Computed values

| crystal | case | method | remark | shortest bond from adsorbate Ta to surface Si [Å] | shortest bond from adsorbate F to surface Si [Å] | longest Ta-F bond length within the adsorbate [Å] |
|---|---|---|---|---|---|---|
| TaF5 adsorbed on Si-terminated TaSi2(10-12) precovered with 15.7 F per nm² | 1.53 nm² cell | rev-vdW-DF2 | the surface itself rearranges; the layer rearranges into a lower form than its reference; an adsorbed state may be short-lived; it may split as it lands; the layer has a lower arrangement that the search missed; the search may have missed a lower arrangement of the layer; may include a further rebuilding of the surface | 2.86 | 1.76 | 2.22 |